At the r2SCAN meta-GGA level, ScPdGe (space group P-62m) shows a Bader partial charge averaged over Sc sites of 1.60 e, a Bader partial charge averaged over Pd sites of -0.82 e and a Bader partial charge averaged over Ge sites of -0.78 e.
At the r2SCAN meta-GGA level, ordered Sc₂Mg₀.₅Zn₀.₅Ga (space group R3̄m, no. 166) shows a Bader partial charge averaged over Sc sites of 1.32 e, a Bader partial charge averaged over Mg sites of 1.18 e, a Bader partial charge averaged over Zn sites of -1.46 e and a Bader partial charge averaged over Ga sites of -2.50 e.
At the r2SCAN meta-GGA level, RuSrY₂ (space group P4/mmm, no. 123) shows a Bader partial charge averaged over Sr sites of 0.79 e, a Bader partial charge averaged over Y sites of 0.78 e and a Bader partial charge averaged over Ru sites of -2.34 e.
According to r2SCAN meta-GGA, B₈Ca₂O₁₅ (space group P1̄, no. 2) has a Bader partial charge averaged over Ca sites of 1.68 e, a Bader partial charge averaged over B sites of 2.43 e and a Bader partial charge averaged over O sites of -1.52 e.
At the r²SCAN+rVV10 level, Bi₂HgK₄ (space group R3̄m, no. 166) shows a Bader partial charge averaged over K sites of 0.75 e, a Bader partial charge averaged over Hg sites of -0.53 e and a Bader partial charge averaged over Bi sites of -1.24 e.
At the r²SCAN+rVV10 level, C₁₈H₁₆AuCl₂N₂P (space group P1̄, no. 2) shows a Bader partial charge averaged over N sites of -1.31 e, a Bader partial charge averaged over H sites of 0.10 e, a Bader partial charge averaged over Au sites of 0.07 e, a Bader partial charge averaged over C sites of -0.01 e, a Bader partial charge averaged over P sites of 1.95 e and a Bader partial charge averaged over Cl sites of -0.42 e.
According to r2SCAN meta-GGA, Ag₄F₁₀Te (space group I4/m, no. 87) has a Bader partial charge averaged over Ag sites of 1.08 e, a Bader partial charge averaged over Te sites of 2.74 e and a Bader partial charge averaged over F sites of -0.71 e.
At the r²SCAN+rVV10 level, C8H18ClLiN2O4 (space group Fdd2) shows a Bader partial charge averaged over Li sites of 0.91 e, a Bader partial charge averaged over C sites of 0.62 e, a Bader partial charge averaged over O sites of -1.32 e, a Bader partial charge averaged over N sites of -1.10 e, a Bader partial charge averaged over H sites of 0.14 e and a Bader partial charge averaged over Cl sites of -0.81 e.
According to r²SCAN+rVV10, HgNO2 (space group P21/c) has a Bader partial charge averaged over Hg sites of 0.62 e, a Bader partial charge averaged over N sites of 0.53 e and a Bader partial charge averaged over O sites of -0.57 e.
At the r2SCAN meta-GGA level, PdPtZn (space group Cm, no. 8) shows a Bader partial charge averaged over Pd sites of -0.16 e, a Bader partial charge averaged over Pt sites of -0.47 e and a Bader partial charge averaged over Zn sites of 0.63 e.
At the r2SCAN meta-GGA level, B₆Mg₂Nb (space group P6/mmm, no. 191) shows a Bader partial charge averaged over Mg sites of 1.69 e, a Bader partial charge averaged over Nb sites of 1.41 e and a Bader partial charge averaged over B sites of -0.80 e.
According to r²SCAN+rVV10, C₅H₆AgClN₂O₄ (space group P1̄, no. 2) has a Bader partial charge averaged over Ag sites of 0.65 e, a Bader partial charge averaged over C sites of 0.29 e, a Bader partial charge averaged over O sites of -1.05 e, a Bader partial charge averaged over N sites of -1.27 e, a Bader partial charge averaged over H sites of 0.23 e and a Bader partial charge averaged over Cl sites of 3.27 e.
At the r2SCAN meta-GGA level, Ag₅S₄Y (space group Immm, no. 71) shows a Bader partial charge averaged over Ag sites of 0.41 e, a Bader partial charge averaged over Y sites of 2.04 e and a Bader partial charge averaged over S sites of -1.02 e.
According to r2SCAN meta-GGA, Ge₂LiSm (space group Pnma, no. 62) has a Bader partial charge averaged over Li sites of 0.85 e, a Bader partial charge averaged over Sm sites of 1.48 e and a Bader partial charge averaged over Ge sites of -1.16 e.
At the r2SCAN meta-GGA level, AgAuSn₂ (space group R3m, no. 160) shows a Bader partial charge averaged over Ag sites of -0.10 e, a Bader partial charge averaged over Au sites of -0.85 e and a Bader partial charge averaged over Sn sites of 0.47 e.
At the r2SCAN meta-GGA level, CrKNaO₄ (space group P3m1, no. 156) shows a Bader partial charge averaged over K sites of 0.88 e, a Bader partial charge averaged over Na sites of 0.90 e, a Bader partial charge averaged over Cr sites of 2.17 e and a Bader partial charge averaged over O sites of -0.99 e.
According to r2SCAN meta-GGA, Ca12Pd6Sn (space group Im-3) has a Bader partial charge averaged over Ca sites of 1.23 e, a Bader partial charge averaged over Pd sites of -1.94 e and a Bader partial charge averaged over Sn sites of -2.80 e.
According to r²SCAN+U, Rb5UO5 (space group C2/m) has a Bader partial charge averaged over Rb sites of 0.67 e, a Bader partial charge averaged over U sites of 2.92 e and a Bader partial charge averaged over O sites of -1.26 e.
At the r2SCAN meta-GGA level, Li2EuGeSeS3 (space group Cm) shows a Bader partial charge averaged over Li sites of 0.89 e, a Bader partial charge averaged over Eu sites of 1.53 e, a Bader partial charge averaged over Ge sites of 1.35 e, a Bader partial charge averaged over Se sites of -1.09 e and a Bader partial charge averaged over S sites of -1.19 e.
According to r2SCAN meta-GGA, IrMg₂Rh₂Zn₅ (space group P4/mbm, no. 127) has a Bader partial charge averaged over Mg sites of 1.59 e, a Bader partial charge averaged over Rh sites of -1.35 e, a Bader partial charge averaged over Ir sites of -1.02 e and a Bader partial charge averaged over Zn sites of 0.11 e.
At the r²SCAN+rVV10 level, Te₄Y₂Zr (space group C2/m, no. 12) shows a Bader partial charge averaged over Y sites of 1.74 e, a Bader partial charge averaged over Zr sites of 1.43 e and a Bader partial charge averaged over Te sites of -1.23 e.
According to r2SCAN meta-GGA, ordered Rb₀.₂₅K₀.₇₅H (space group I4/mmm, no. 139) has a Bader partial charge averaged over Rb sites of 0.76 e, a Bader partial charge averaged over K sites of 0.79 e and a Bader partial charge averaged over H sites of -0.78 e.
At the r2SCAN meta-GGA level, G-phase Co₁₆Ge₇Hf₆ shows a Bader partial charge averaged over Hf sites of 1.49 e, a Bader partial charge averaged over Co sites of -0.40 e and a Bader partial charge averaged over Ge sites of -0.36 e.
According to r2SCAN meta-GGA, Co₂CuSe₄ (space group C2/m, no. 12) has a Bader partial charge averaged over Cu sites of 0.54 e, a Bader partial charge averaged over Co sites of 0.56 e and a Bader partial charge averaged over Se sites of -0.41 e.
At the r2SCAN meta-GGA level, AgLaMg₃ (space group Pnma, no. 62) shows a Bader partial charge averaged over La sites of 1.00 e, a Bader partial charge averaged over Mg sites of 0.76 e and a Bader partial charge averaged over Ag sites of -3.28 e.
At the r2SCAN meta-GGA level, LaPd₅Sn (space group P4/mmm, no. 123) shows a Bader partial charge averaged over La sites of 1.48 e, a Bader partial charge averaged over Pd sites of -0.45 e and a Bader partial charge averaged over Sn sites of 0.75 e.
At the r2SCAN meta-GGA level, Ba₂Pd₄Sn₃Zn (space group P4̄m2, no. 115) shows a Bader partial charge averaged over Ba sites of 1.29 e, a Bader partial charge averaged over Pd sites of -0.81 e, a Bader partial charge averaged over Zn sites of 0.20 e and a Bader partial charge averaged over Sn sites of 0.16 e.
According to r²SCAN+rVV10, ScPSe3S (space group P-1) has a Bader partial charge averaged over Sc sites of 1.80 e, a Bader partial charge averaged over P sites of 0.83 e, a Bader partial charge averaged over Se sites of -0.60 e and a Bader partial charge averaged over S sites of -0.84 e.
At the r2SCAN meta-GGA level, As₂LaPt₂ (space group I4/mmm, no. 139) shows a Bader partial charge averaged over La sites of 1.71 e, a Bader partial charge averaged over Pt sites of -0.78 e and a Bader partial charge averaged over As sites of -0.07 e.
According to r2SCAN meta-GGA, AgBaCu (space group P6̄m2, no. 187) has a Bader partial charge averaged over Ba sites of 1.23 e, a Bader partial charge averaged over Cu sites of -0.51 e and a Bader partial charge averaged over Ag sites of -0.73 e.
According to r2SCAN meta-GGA, Ni₂YZn₉ (space group I4₁/amd, no. 141) has a Bader partial charge averaged over Y sites of 1.70 e, a Bader partial charge averaged over Ni sites of -0.47 e and a Bader partial charge averaged over Zn sites of -0.08 e.
According to r²SCAN+rVV10, C₂₆H₃₀N₄S₄ (space group P1̄, no. 2) has a Bader partial charge averaged over C sites of 0.13 e, a Bader partial charge averaged over H sites of 0.02 e, a Bader partial charge averaged over N sites of -1.27 e and a Bader partial charge averaged over S sites of 0.30 e.